Computed values

1. Ag1 Au1 Co1 In1 (F-43m): LAK (remark: not the ground state) net magnetization 0.46 Bohr magnetons per atom